amorphous indium gallium oxide with an atomic In:Ga ratio of 1:2, O atom (bonded to 3 Ga at 1.85 to 1.96 Å), defect-free, quenched sample 8 | r²SCAN with semicore states (remark: such values missed their lab check; a learned potential made the glass) | ¹⁷O quadrupolar coupling constant C_Q 5.41 MHz
rock-salt AlN co-doped with 8.33 at.% In and 8.33 at.% La (cation basis), stress-free, one quasi-random Al40In4La4N48 cell | r²SCAN+rVV10 (remark: not checked against measurements) | lattice constant a 4.274 Å
a-In–Ga–Zn–O with cation ratio In:Ga:Zn = 1:3:2, O atom (bonded to 1 Ga and 3 Zn; 3.95 Å from the defect) at an O vacancy holding one H (charge +1; as H on metal; the missing O was bonded to 2 Ga and 1 Zn; nearest metals Ga at 1.8 Å, Zn at 2.0 Å, Ga at 2.8 Å, Zn at 3.3 Å and Ga at 3.5 Å) | HSE06 on r²SCAN geometries (remark: such values missed their lab check; a learned potential made the glass; includes a lasting rearrangement of the glass) | ¹⁷O quadrupolar coupling constant C_Q -1.91 MHz
Li-Sc co-doped h-BN-like ZnO (16.7% Li, 16.7% Sc of cation sites), constrained to be planar, stress-free, one quasi-random Zn32Li8Sc8O48 cell | r²SCAN+rVV10 | effective coordination number of Zn 4.4 | average length of bonds to Zn 2.023 Å | effective coordination number of Li 4.3 | average length of bonds to Li 2.051 Å | effective coordination number of Sc 4.7 | average length of bonds to Sc 2.034 Å
reaction MoH2Cp2* + O* → MoH2(cyclo[CCHCHCHCH])(Cp)* + OH* on Mo(110) precovered with 6.8 O per nm², 1.75 nm² cell | rev-vdW-DF2 (remark: this method missed its lab check on clean surfaces' barriers; an adsorbate's ring lies on the surface, and has nearly left its metal) | transition-state energy relative to the separately adsorbed reactants 1.54 eV
SiH₂I₂/NiSi₂(111) (Si-terminated, Si precoverage 15.6 nm⁻²), 1.15 nm² cell | rev-vdW-DF2 | I–Si bond length in the adsorbate 2.46 Å | Si–H bond length in the adsorbate 1.49 Å
Ti2N [P42/mnm], B migration by the interstitial mechanism | RPBE on rescaled r²SCAN geometries (remark: not checked against measurements) | E_m along [001] (no ZPE) 0.53 eV | migration energy E_m along [001] including r2SCAN ZPE 0.50 eV
tetragonal P42/nmc ZrO₂ with Na substituting 6.25% of the cation sites and charge-compensating vacancies on 4.69% of the O sites, stress-free, one quasi-random Zr30Na2O61 cell | DFT (PBEsol) (remark: not checked against measurements) | calculated E_gap (counting any defect levels) 3.85 eV